Formula, Space group, Method, Result, lab value
KTaO3, R-3, PBEsol, "speed of sound (shear waves, polycrystal) 2.438 km/s; elastic-constant Debye temperature T_D 328.1 K", KTaO3 (Pm-3m): Debye temperature = 311 K (single crystal)
Cs2KRhCl6 (cesium potassium rhodium chloride), Fm-3m, HSE06, "calculated direct gap E_g,dir 3.447 eV", -